Simulation summary

## dissociation of adsorbed Si$_{2}$H$_{6}$ into 2 adsorbed SiH$_{3}$ on Mo(321) at a Cl precoverage of 7.2 nm⁻², 1.11 nm² cell
RPBE//rev-vdW-DF2 results
remark: the layer rearranges into a higher form than its reference, and a lower one may exist; only an estimate, as no saddle converged
reverse reaction barrier with respect to separately adsorbed products: 3.00 eV
E$_{TS}$ − E(gas-phase reactant): 0.98 eV